Calculated properties

With r²SCAN, we obtain for TiCu2BaS4 (I222, No. 23) (pressurized to 3 GPa) an electron band mass of 0.75 m_e.
With optB88-vdW, we obtain for C10H9N3 (P-1, No. 2) (pressurized to 2 GPa) an electron band mass of 6.93 m_e.
Calculations on orthorhombic CHN (Imm2, No. 44) with HSE03 yield an electron band mass of 0.94 m_e.
With GLLB-SC, we obtain for C4H6I2N2Zn (Cmcm) (at 2 GPa) (remark: doubtful) an electron band mass of 1.95 m_e.
With PBEsol, we obtain for Ga2Al4AsSb5 (Pmm2) an electron band mass of 0.13 m_e.
Calculations on Y2SiWO8 (I-4, No. 82) with r²SCAN yield an electron band mass of 2.23 m_e.
Calculations on GaInSc2O6 (R3, No. 146) with mBJ yield an electron band mass of 0.54 m_e.
Calculations on C4H12CuN2O4 (P21/c, No. 14) with mTASK (remark: doubtful: the result may have an error that comes from the set-up or the analysis) yield an electron band mass of 7.26 m_e.
Calculations on Ta3Ba4NaO12 (Im-3m, No. 229) ([110]–[001] shear strain: +3%) with HSEsol+SOC (remark: doubtful: the result may have an error that comes from the set-up or the analysis) yield an electron band mass of 0.75 m_e.
With mBJ, we obtain for Hf2ZrBaO7 (C2, No. 5) (remark: doubtful) an electron band mass of 1.94 m_e.
Calculations on Na2CsPO4 (I-42m, No. 121) (constrained to the CsNa2VO4 lattice) with HSE06 yield an electron band mass of 0.46 m_e.
Calculations on double perovskite strontium nickel tungstate (I4/m, No. 87) (uniaxial [001] strain of +1%) with PBEsol (remark: doubtful) yield an electron band mass of 0.69 m_e.
Calculations on GaNiInF6 (P312, No. 149) with LDA+U yield an electron band mass of 3.40 m_e.
With SCAN+rVV10, we obtain for XeC2O4F2 (C2/m) an electron band mass of 1.95 m_e.
With r²SCAN+rVV10, we obtain for CdGeAl2O5 (P3m1) (remark: doubtful) an electron band mass of 0.43 m_e.
With r²SCAN, we obtain for Sr2V2O7 (Cmcm) an electron band mass of 1.10 m_e.
With HSE06+D3, we obtain for 3R-tungsten disulfide ([1-100]–[11-20] shear strain: +4.5%) (remark: doubtful) an electron band mass of 0.54 m_e.
With PBEsol, we obtain for Mg2Pb3S3Se2 (Imm2) an electron band mass of 0.25 m_e.
Calculations on HfZrAl4O10 (Amm2, No. 38) with PBEsol (remark: doubtful) yield an electron band mass of 4.20 m_e.
Calculations on MgGaInS4 (R3m, No. 160) with r²SCAN yield an electron band mass of 0.22 m_e.
With PBEsol, we obtain for In4Sr3O9 (R32, No. 155) an electron band mass of 0.29 m_e.
With r²SCAN, we obtain for Pd2Rb3CsH8 (P-4, No. 81) (pressurized to 1 GPa) an electron band mass of 0.99 m_e.
With PBEsol, we obtain for MgLa2ZrO6 (R-3) (+1.5% biaxial strain in the (0001) plane) (remark: doubtful) an electron band mass of 2.02 m_e.
With TASK, we obtain for Au2Ba4SbP (P2/m, No. 10) (remark: doubtful) an electron band mass of 0.36 m_e.
Calculations on C20H10N2 (P-1, No. 2) (pressurized to 4 GPa) with r²SCAN+rVV10 yield an electron band mass of 2.00 m_e.
Calculations on C5N4 (R3c, No. 161) with HSE06+D3 (remark: doubtful) yield an electron band mass of 2.75 m_e.
With PBEsol, we obtain for TaLaN2O (Fmmm, No. 69) (under biaxial strain of +1.5% in the (001) plane) an electron band mass of 0.34 m_e.
With PBEsol, we obtain for MgCu2Sr2O2Se2 (I4/mmm, No. 139) (pressurized to 16 GPa) an electron band mass of 0.41 m_e.
Calculations on C10H10Br6IN2P (C2/m) with HSE06+D3(BJ) yield an electron band mass of 0.78 m_e.
With PBEsol, we obtain for HfBa2Se4 (P21/m, No. 11) an electron band mass of 0.63 m_e.
With SG4, we obtain for Li2CdSiS2Te2 (C2) an electron band mass of 0.21 m_e.
Calculations on AuRbCs4O2Te (P4/mmm, No. 123) with PBEsol (remark: doubtful) yield an electron band mass of 0.51 m_e.